Simulation summary

When a neutral V$_\text{Ni}$ center (site 1 of 5) in LaScNi$_{10}$ [Pmmm] (24-atom cell) is calculated with r2SCAN+rVV10, the density of states N(E) averaged over approximately E$_F$ ± 0.4 eV is 0.927 states/eV per atom, the spin polarization near the Fermi level is -52.02 %, the net spin magnetisation per cell is 7.245 Bohr magnetons and the maximum local spin moment is 0.564 Bohr magnetons.
We ran r2SCAN meta-GGA on Ca substituting for Rb (10-fold site) in Rb5CoTeO2 [P4/mmm] (1 in 20) and found that its a is 5.724 Å, its lattice parameter c is 8.939 Å, its average distance from the dopant site to its 2 nearest neighbors is 2.242 Å and its relative change in volume per atom is -1.135 %.